Computed values

At the GGA-PBEsol level, a Cd(Li) center in Li₂EuGeS₄ (space group I4̄2m) (1 of 8 replaced) (remark: doubtful) shows a net spin magnetic moment per cell of 27.76 μB and a maximum site-projected spin moment of 6.826 μB.
According to r²SCAN, a neutral Cl interstitial in RbLiPbCl6 (space group P312) (27-atom cell) has a net spin magnetic moment per cell of 1 μB and a maximum site-projected spin moment of 0.208 μB.
At the r²SCAN level, P substituting for C (site 2 of 8) in Ti3Si5C8 (space group P3m1) (3.12% P) shows a net spin magnetic moment per cell of 1 μB and a maximum site-projected spin moment of 0.172 μB.
At the GGA-PBEsol level, a W(Ge) center in wurtzstannite Cu₂ZnGeS₄ (1 of 4 replaced) shows a net spin magnetic moment per cell of 1.952 μB and a maximum site-projected spin moment of 0.949 μB.
According to r²SCAN, a Ba(Sr) center in SrCu₂B₂O₆ (space group I4/mcm) (1 of 4 replaced) (remark: not the ground state) has a net spin magnetic moment per cell of 8 μB and a maximum site-projected spin moment of 0.669 μB.
At the BEEF-vdW level, an Au(Mo) center (site 2 of 2) in alpha-NiMoO₄ (1 of 4 replaced) shows a net spin magnetic moment per cell of 6.999 μB and a maximum site-projected spin moment of 1.551 μB.
At the r²SCAN level, a Srᵢ× center in NaSrLaBr₆ (space group P3) (27 atoms/cell) shows a net spin magnetic moment per cell of 0.000 μB and a maximum site-projected spin moment of 0.128 μB.
According to r2SCAN+rVV10, a neutral Ba vacancy in K2BaThS4 (space group P2/m) (32-atom cell) has a net spin magnetic moment per cell of 2 μB and a maximum site-projected spin moment of 0.290 μB.
According to r2SCAN+rVV10, Fe substituting for Ni in MgNiO2 (space group Pmmm) (1 in 8) has a net spin magnetic moment per cell of 2 μB and a maximum site-projected spin moment of 3.405 μB.
At the GGA-PBEsol level, a N(O) center (site 2 of 3) in KLaTi₂O₆ (space group P4/mmm) (doped with 4.17% nitrogen) (remark: doubtful: the cell isn't fully relaxed) shows a net spin magnetic moment per cell of 1 μB and a maximum site-projected spin moment of 0.394 μB.
At the PBEsol+SOC level, an Al(Si) center in SrCaSiO₄ (space group P2₁/m) (1 of 4 replaced) shows a net spin magnetic moment per cell of 1 μB, a maximum site-projected spin moment of 0.492 μB and a largest single-atom μ_orb (magnitude) of 0.001 μB.
According to GGA-PBEsol, an Ag(Zn) center (site 2 of 2) in MgZn₂O₃ (space group P3̄m1) (1 of 16 replaced) has a net spin magnetic moment per cell of 0.996 μB and a maximum site-projected spin moment of 0.362 μB.
At the DSH level, a Vac(K)× center in ordered Cs₀.₇₅K₀.₂₅Cl (space group Cmmm) (32 atoms/cell) shows a net spin magnetic moment per cell of 1 μB.
According to optB88-vdW, a Vac(Al)× center in CrAlF₆ (space group R3̄) (32 atoms/cell) has a net spin magnetic moment per cell of 9 μB and a maximum site-projected spin moment of 2.708 μB.
According to GGA-PBEsol, a Fe(Rh) center in Ir₂Rh (space group Immm) (1 of 9 replaced) (remark: doubtful) has a net spin magnetic moment per cell of 1.685 μB.
At the GGA-PBEsol level, a H(O) center (5-fold site) in paraelectric BaAl₂O₄ (1 of 24 replaced) shows a net spin magnetic moment per cell of 0.926 μB and a maximum site-projected spin moment of 0.024 μB.